CuNbSi [Pnma] was studied in r²SCAN, where its heat of formation equals -0.5 eV/atom.
Within r²SCAN, NV$_{2}$ [P$\bar{3}$m1] is found to have a heat of formation of -1.0 eV/atom. Measurements on NV2 (P-31m) find a formation enthalpy of -264.5 kJ/mol, or -0.9138 eV/atom (298 K).
BaDy$_{2}$S$_{4}$ [Pnma] was studied in HSE06, where its heat of formation equals -2.4 eV/atom.
Ca$_{3}$H$_{2}$Mg [Cmcm] was studied in r²SCAN, where its heat of formation equals -0.3 eV/atom.